DFT results

Compound	Space group	Theory	Calculated direct band gap [eV]
hexagonal manganese sulfide (MnS)	#194	DFT-HSE06	2.89
monoclinic PdGeF8	#5	DFT-r2SCAN	1.27
half-Heusler ZrPdPb	-	DFT-HSE06	1.39
trigonal SrCd2As2	#164	DFT-HSE06	0.93